- pyrite-type SiN2, Co at the Si position (Co_Si), 1 out of 16: DSH theoretical HOMO-LUMO gap 3.405 eV, total spin moment m_s of the cell 1 Bohr magnetons, largest single-site spin moment (m_max) 1.582 Bohr magnetons